DFT results

MnFeNi₁₀ [C2/m] by MACE-MPA-0 (machine-learned potential) (remark: without LO-TO splitting) => highest Γ-point phonon frequency 278 1/cm
Ag₂ZnSiSSe₃ [Cm], ε_biax = -2.4% in the (100) plane by DFT (PBEsol) (remark: without LO-TO splitting) => highest Γ-point phonon frequency 474 1/cm
LiMn₂GaO₄ [I-42m] by HSE06 hybrid DFT (remark: not the ground state; without LO-TO splitting) => highest Γ-point phonon frequency 645 1/cm
L12 Mn3Ge [Pm-3m] by CHGNet 0.3.0 (machine-learned potential) (remark: without LO-TO splitting) => highest Γ-point phonon frequency 166 1/cm